DFT results

We ran Boltzmann equation in r²SCAN+rVV10 on MgHg2Se2S [Cmc21] and found that its mean relative phonon linewidth at 300 K (BTE, r2SCAN) is 8.10 %.